Computed values

When WVN2 [Pmm2] (on the lattice of NbVN2) is calculated with LAK, the density of states N(E) averaged over approximately EF ± 0.2 eV is 0.545 states/eV per atom and the mean carrier speed at the Fermi energy is 3.585 10⁵ m/s.

We ran r2SCAN on L1₁-ordered CuPt (on the lattice of NiPt) (remark: doubtful) and found that its density of states N(E) averaged over approximately EF ± 0.2 eV is 0.385 states/eV per atom.

We ran RPBE on TiWAl4 [Amm2, no. 38] (-1% uniaxial strain along [001]) and found that its density of states N(E) averaged over approximately EF ± 0.2 eV is 0.585 states/eV per atom.

When MnCo2 [P-3m1, no. 164] (at 2.5 GPa) is calculated with PW91, the density of states N(E) averaged over approximately EF ± 0.2 eV is 1.461 states/eV per atom and the mean carrier speed at the Fermi energy is 3.006 10⁵ m/s.

When LaPd2In [P63/mmc] (at 8 GPa) is calculated with MS2 (remark: doubtful: the average over energy may be far from the value at the Fermi level itself, and can even change the other way), the density of states N(E) averaged over approximately EF ± 0.2 eV is 0.494 states/eV per atom.

We ran PBE+D3 on MgAlCH [P4/mmm] (+1.5% uniaxial strain along [110]) and found that its density of states N(E) averaged over approximately EF ± 0.2 eV is 0.105 states/eV per atom, its strain energy per atom is 0.900 meV per atom and its uniaxial stress σ (positive in tension) is 2.123 GPa.

When MnGa2SiO6 [P-6m2, no. 187] (at 9 GPa) is calculated with LDA, the density of states N(E) averaged over approximately EF ± 0.2 eV is 0.246 states/eV per atom, the spin polarization P close to the Fermi level is -8.60 % and the maximum local spin moment is 2.967 μB.

When MoCo3 [P-6m2, no. 187] is calculated with PBE, the density of states N(E) averaged over approximately EF ± 0.2 eV is 1.050 states/eV per atom, the mean carrier speed at the Fermi energy is 3.166 10⁵ m/s, the spin polarization P close to the Fermi level is -40.85 % and the maximum local spin moment is 1.770 μB.

We ran TPSS on TaHfCN [R3m, no. 160] and found that its density of states N(E) averaged over approximately EF ± 0.2 eV is 0.286 states/eV per atom and its mean carrier speed at the Fermi energy is 7.894 10⁵ m/s.

When FeCoB [Fmmm, no. 69] is calculated with PBEsol, the density of states N(E) averaged over approximately EF ± 0.2 eV is 0.781 states/eV per atom, the spin polarization P close to the Fermi level is -23.23 % and the maximum local spin moment is 1.912 μB.

When BaRu2 [P6/mmm, no. 191] is calculated with PBE, the density of states N(E) averaged over approximately EF ± 0.2 eV is 0.982 states/eV per atom, the mean carrier speed at the Fermi energy is 3.432 10⁵ m/s, the directionally averaged bare plasma frequency is 4.104 eV, the free-carrier plasma energy in the ab plane is 4.625 eV, the unscreened plasma frequency along c is 2.782 eV and the bulk resistivity × MFP, directional mean is 14.00 10⁻¹⁶ Ω m².

We ran PBEsol on AlIn2GaSe6 [R3] (remark: doubtful) and found that its density of states N(E) averaged over approximately EF ± 0.2 eV is 0.014 states/eV per atom.

When MoReTe4 [P-6m2, no. 187] (at 3 GPa) is calculated with PBE, the density of states N(E) averaged over approximately EF ± 0.2 eV is 0.586 states/eV per atom and the spin polarization P close to the Fermi level is 22.71 %.

When diiron trioxide [R-3c, no. 167] (-3% biaxial strain in the (0001) plane) is calculated with PBEsol, the density of states N(E) averaged over approximately EF ± 0.2 eV is 0.760 states/eV per atom, the spin polarization P close to the Fermi level is -97.84 %, the maximum local spin moment is 0.936 μB and the direction-averaged in-plane stress σip (positive for tension) is -10.35 GPa. Measurements on unstrained Fe2O3 (α, corundum, R-3c) find an ordered moment of 5 μB (for Fe, approximate, neutron diffraction).

We ran PBEsol on MnNi [Pm-3m, no. 221] (on the lattice of BeNi) and found that its density of states N(E) averaged over approximately EF ± 0.2 eV is 1.586 states/eV per atom, its mean carrier speed at the Fermi energy is 2.949 10⁵ m/s, its spin polarization P close to the Fermi level is -28.08 % and its maximum local spin moment is 0.611 μB.

When Li2InPb [Fm-3m, no. 225] is calculated with PBE (remark: doubtful), the density of states N(E) averaged over approximately EF ± 0.2 eV is 0.369 states/eV per atom and the mean carrier speed at the Fermi energy is 11.10 10⁵ m/s.